DFT results

At the transition-state theory on optB88-vdW//r2SCAN+rVV10 level, ethanol adsorbed on amorphous HfO2 with 6.7 OH per nm² (1.19 nm² cell) (remark: not checked against measurements; one patch of a glass that a learned potential made) shows an Arrhenius desorption activation energy of the intact molecule at 250 °C of 1.09 eV, a lg(k_des/s⁻¹), molecular desorption, T = 150 °C of 4.5, a lg(k_des/s⁻¹), molecular desorption, T = 250 °C of 7.0, a lg(k_des/s⁻¹), molecular desorption, T = 350 °C of 8.7 and a lg(k_des/s⁻¹), molecular desorption, T = 450 °C of 9.9.
According to LC-ωPBE-D3(BJ)/SMD//B3LYP-D4 with no outer waters and a literature proton hydration energy, the aqueous half-reaction [MoOCl2(OH)(H2O)2] + e⁻ ⇌ [MoCl2(OH)3(H2O)]⁻ (remark: the same calculation in ωB97M-V/SMD missed its lab check; the method's mean absolute error on like measurements is 0.44 V) has a standard electrode potential vs SHE of -0.09 V.
According to DFT (PBEsol), wurtzite GaN with Sc on 8.33% of the cation sites ((0001) film at -2% biaxial strain, one quasi-random Ga44Sc4N48 cell, single domain) (remark: the same calculation in r2SCAN+rVV10 missed its lab check) has a piezoelectric strain coefficient d33,f of a clamped thin film, normal to the film plane of 1.63 pm/V.
According to r2SCAN+rVV10//rev-vdW-DF2, CH(ads) on TiN(100) with N/Ti termination (remark: the same calculation in rev-vdW-DF2 missed its lab check) has a ΔE_f [CH4(g)/H2(g) reference] of 2.51 eV.
According to r2SCAN meta-GGA, (La, Nb)-codoped t-ZrO2 (P42/nmc) with dopants on 3.12% and 3.12% of cation sites, respectively (stress-free, Zr30LaNbO64 SQS supercell, one configuration) (remark: the same calculation in r2SCAN+rVV10 missed its lab check) has a relative energy (polar Pca2_1 phase = 0) of 21.9 meV per formula unit.
At the HSE06 hybrid DFT level, Si-site Hg in 4H-SiC (charge-state-specific ground-state geometry) (remark: not checked against measurements) shows a lowest principal elastic dipole moment at charge 0 (positive sign: defect expands the lattice) of 12.6 eV, a second-largest principal component of the elastic dipole tensor for charge state 0 (positive if the defect expands the lattice) of 12.6 eV and a highest principal component of the elastic dipole tensor, P_max (charge state 0, positive for expansion of the host) of 21.8 eV.
At the r2SCAN meta-GGA level, an O atom (bonded to 2 In, 1 Ga and 1 Zn; 3.83 Å from the defect) at an O vacancy holding one H (charge +1; as H on metal; the missing O was bonded to 1 In and 3 Zn; nearest metals Zn at 2.0 Å, In at 2.1 Å, Zn at 2.4 Å, Zn at 2.5 Å and Zn at 3.4 Å) in amorphous In-Ga-Zn oxide (In:Ga:Zn = 3:1:2) (remark: not checked against measurements; a learned potential made the glass; without the cell's charged background, about 0.2 eV higher per unit of positive charge; with the core hole its sign may differ) shows an initial-state contribution to the O 1s binding energy shift from the average over O atoms in the defect-free film of 0.04 eV and an O 1s BE shift (initial state only, same atom, defective minus pristine) of -0.03 eV.
According to r2SCAN+rVV10, HfCl4 adsorbed on a full inhibitor layer of benzoic acid (bound by PhCOOH + NH2* → C7H5O2* + NH3; 4.3 per nm²) on amorphous Si3N4 surface with 4.3 NH2 nm⁻² and 4.3 NH nm⁻² (slab cell with a surface area of 1.16 nm²) (remark: one patch of a glass that a learned potential made; the slab has a lower form) has a closest approach of the molecule's Hf to any inhibitor H atom of 2.99 Å, a height of the precursor Hf atom above the topmost heavy atom of the undisturbed layer of 1.7 Å and a net QTAIM (Bader) charge of the adsorbed species of -0.01 e.
According to r2SCAN meta-GGA, the Σ3 [1-10](112) symmetric tilt grain boundary in RuAl of CsCl type, doped with O on an interstitial site (Γ = 1/0.87 atoms/nm²) (remark: not checked against measurements; the host has moments that may be an artifact) has an energy of the solute at its most stable segregation site minus that at an interstitial site in bulk RuAl of -0.61 eV.
According to rev-vdW-DF2, the reaction HBr* → Br* + H* on Si-terminated C54-TiSi2(111) precovered with 18.4 Si per nm² (lateral cell area: 1.36 nm²) (remark: the surface itself rearranges; the layer rearranges into a lower form than its reference; the layer is metastable; a lower path, on which other bonds change too, may exist) has a r(Br···H) of the scissile bond in the transition structure of 1.63 Å, a transition-state imaginary-mode wavenumber with immobile slab atoms, sign dropped of 38 cm-1, a transition-state net Bader charge of the adsorbate of -0.25 e and a ΔZPE‡ (forward) of -0.04 eV.
According to r2SCAN meta-GGA, slip by 1/2[1-10] on (111) in Ag in Fm-3m has a slip vector magnitude of 2.903 Å.
At the transition-state theory on rev-vdW-DF2//r2SCAN+rVV10 level, the reaction O-H* + SiH(NMe2)3 → O-SiH(NMe2)2* + HNMe2 (SiH(NMe2)3 = tris(dimethylamino)silane) at a full inhibitor layer of (dimethylamino)trimethylsilane (bound by SiMe3(NMe2) + H* → SiC3H9* + C2H7N; 2.8 per nm²) on a-SiO2 slab with 4.1 surface OH per nm² (1.45 nm² supercell, gas pressure 10 Pa) (remark: not checked against measurements; a higher saddle may lie on the way; an unconfirmed saddle; one patch of a glass that a learned potential made; the by-product is still bonded; the slab has a lower form; with estimated vibrations) shows a log10 k_r (reverse reaction, k_r in s⁻¹) at 250 °C of 8.2.
At the r2SCAN meta-GGA level, an O atom (bonded to 4 In; 3.50 Å from the defect) at an O vacancy holding one H (charge -1; as H on metal; the missing O was bonded to 3 In; nearest metals In at 1.8 Å, In at 1.9 Å, In at 2.2 Å, In at 3.5 Å and In at 3.5 Å) in a-In2O3 (remark: such values missed their lab check; a learned potential made the glass; it may ionize in a larger cell; metals trap two of the electrons, and in HSE06 such forms are almost never as stable as charge +1) shows an oxygen-17 quadrupolar coupling C_Q of -1.96 MHz and an EFG asymmetry parameter η of 0.41.
At the r2SCAN ΔSCF level, a Sn substitutional in diamond (C) (charge 0, atom: C with 3 C at 1.50 Å and 1 Sn at 1.88 Å, 1.9 Å from the defect) (remark: such values missed their lab check) shows a C 1s core-electron binding energy shift (ΔCEBE) relative to the pristine lattice of -1.50 eV, an initial-state component of the carbon 1s XPS chemical shift, referenced to the defect-free host of -1.37 eV and a final-state contribution to the C 1s core-level shift relative to the perfect crystal of -0.13 eV.
According to DFT (PBEsol), phosphorus at the coincidence-lattice interface of ruthenium (0001) with the titanium-terminated (111) face of TiN (A = 1.01 nm² per solute, coincidence lattice of 16:13 surface meshes, azimuthal rotation 13.9°, TiN strained by 0.3% and 0.3%) (remark: the same calculation in r2SCAN missed its lab check; an idealized interface, with no sites tried inside the TiN; the conductor would break within itself first) has a Rice-Wang ΔW_sep per solute, solute retained on the cleaved TiN surface (< 0 embrittling) of -0.96 eV.
At the RPBE on r2SCAN+rVV10 geometries level, one Pd atom on free-standing graphene with a six-atom hole (one ring) whose 6 rim atoms are replaced by O (remark: the same calculation in r2SCAN+rVV10 missed its lab check) shows an E_b at the lowest-energy site, relative to the free atom (positive = bound) of 0.90 eV, a transition-state energy relative to the isolated atom, for passage through the sheet of 0.10 eV, a most favorable site energy, adatom on the perfect sheet as reference of -0.24 eV and a saddle-point energy for permeation through the sheet, relative to an adatom on the pristine sheet of 0.75 eV.